At the r2SCAN+rVV10 level, I-copper tungsten selenide shows a Cu c-axis RMS displacement at 298 K of 0.150 angstrom, a r.m.s. amplitude of thermal vibration of Cu transverse to the c-axis at T = 298 K of 0.110 angstrom, a W c-axis RMS displacement at 298 K of 0.109 angstrom, a r.m.s. amplitude of thermal vibration of W transverse to the c-axis at T = 298 K of 0.082 angstrom, a Se c-axis RMS displacement at 298 K of 0.129 angstrom and a r.m.s. amplitude of thermal vibration of Se transverse to the c-axis at T = 298 K of 0.111 angstrom.

According to r2SCAN+U, NiMnO2F2 (P2/c) (at a temperature of 600 K) has a lattice heat conductivity of 7.2 W/m·K, a lattice thermal conductivity κ_pure of isotopically pure material of 7.2 W/m·K, a κph with boundary scattering for 100 nm grains of 5.6 W/m·K, a lattice component of thermal diffusivity of 1.9 mm²/s, a constant-volume volumetric heat capacity ρc_v of 3.80 MJ/(m³ K) and a heat-capacity-weighted anharmonic linewidth-to-frequency ratio in percent of 2.1.

At the r2SCAN level, RuBi4I2 (I4/m) shows a directionally averaged high-frequency permittivity of 11.40, an isotropic average of the static dielectric tensor of 19.2, an average polar phonon energy of 13 meV and a ⟨ħω_ph⟩ of 11 meV.

At the r2SCAN+SOC level, SnNS (P2_1/c) shows an equilibrium electron-hole pair density of the undoped crystal at 900 K of 6.8e+15 cm^-3.

According to r2SCAN and r2SCAN+rVV10, Ag2MgP2S6 (C2/c) has a static dielectric constant κ of 10.4.

At the r2SCAN level, BaZrTeO6 (P-31c) shows a Te–O nearest-neighbor distance of 1.93 angstrom, a Zr–O nearest-neighbor distance of 2.11 angstrom and a Ba–O nearest-neighbor distance of 2.73 angstrom.

According to r2SCAN, CuMgO2 (Cmme) (at a temperature of 300 K) has an upper cut-off frequency enclosing 50% of the integrated spectral thermal conductivity κ(ω) for 100 nm grains of 145 cm-1 and an upper cut-off frequency enclosing 90% of the integrated spectral thermal conductivity κ(ω) for 100 nm grains of 350 cm-1.

At the r2SCAN+rVV10 level, Ag3CuIn4Te8 (P-4) (at 300 K) shows an a-axis phonon thermal conductivity κph of 1.8 W/m·K, a b-axis lattice thermal conductivity of 1.8 W/m·K and a κ_lat (c axis) of 1.5 W/m·K.

At the HSE06+SOC level, holes in BaGeF6 (R-3m) shows a thermopower S with 1e+18 carriers/cm³ at 300 K of 659 uV/K, a thermopower S with 1e+19 carriers/cm³ at 300 K of 461 uV/K, a thermopower S with 1e+20 carriers/cm³ at 300 K of 267 uV/K and a thermopower S with 1e+21 carriers/cm³ at 300 K of 101 uV/K.

At the r2SCAN level, LaCoSi3 (I4mm) shows a ΔSC of 0.060 meV, a London penetration length of 61 nm, a superconducting coherence length of 1300 nm, a phonon-enhanced Sommerfeld coefficient of 6.1 mJ/(K² mol of formula units), a total density of states at EF (spin up + spin down) of 0.37 per eV per atom and a plasma frequency ωp of 3.8 eV.

At the HSE06 level, PdTiF6 (R-3) shows a high-frequency dielectric constant ε∞ of 2.75, a refraction index of 1.66, a linear birefringence of 0.040, a reflectance R (hν < Eg) of 0.061 and an αe of 9.51 Å³ per formula unit.

At the r2SCAN+U and HSE06 level, NiNbO4 (I41md) shows a static dielectric constant κ of 66.2.